rhombohedral Pt2Te3 in R-3m, #166; r²SCAN; net magnetic moment 0.0 μB/atom
YB4 in P4/mbm; r2SCAN+rVV10; net magnetic moment 0.0 μB/atom
trigonal YPaRe4 in P-3m1, #164; r²SCAN; net magnetic moment 0.0 μB/atom
monoclinic Ni6Zn5Al in P2/m, #10; r²SCAN; net magnetic moment 0.0 μB/atom